DFT results

compound	case	functional	remark	result
β-Si3N4(0001) with 6.0 NH2 and 6.0 NH per nm²	N atom (in C2H7NSi; bonded to 2 C and Si) of the adsorbed product of the step N-H* + N-SiH(NMe2)2* → (N)2SiH(NMe2)* + HNMe2 (earlier: SiH(NMe2)3 binds at N-H and loses NMe2 as HNMe2), coverage 0.67 per nm²	r2SCAN ΔSCF on r2SCAN+rVV10 geometries	its lab check passed, but had no case like this; the product may have lower forms	N 1s BE (vs. E_vac of the adsorbate-free surface, one-point calibration to experiment) 402.40 eV; ΔE_B(N 1s) relative to the substrate line 1.98 eV; initial-state term of ΔE_B(N 1s) relative to the substrate line 1.26 eV; final-state relaxation term in BE(N 1s) − BE(substrate N 1s) 0.72 eV
α-cristobalite SiO2(101) surface with 4.9 single silanol groups per nm²	N atom (in C6H19AlN3; bonded to H, 2 C and Al; donating an H bond to O) of reacted Al(NMe2)3 (turned into C6H19AlN3 (with H from the slab, on O)), adsorption density 0.61 nm⁻²	HSE06 ΔSCF on r2SCAN+rVV10 geometries	its lab check passed, but had no case like this; other products may be lower	N 1s BE (vs. E_vac of the adsorbate-free surface, one-point calibration to experiment) 406.45 eV
hydroxylated monoclinic HfO2(-111), with 2.3 terminal OH and 2.3 bridging OH per nm²	N atom (bonded to 2 C and Hf, and to Hf of the surface) of intact adsorbed HfCp(NMe2)3, coverage 0.76 per nm²	r2SCAN ΔSCF on r2SCAN+rVV10 geometries	its lab check passed, but had no case like this	N 1s BE (vs. E_vac of the adsorbate-free surface, one-point calibration to experiment) 403.55 eV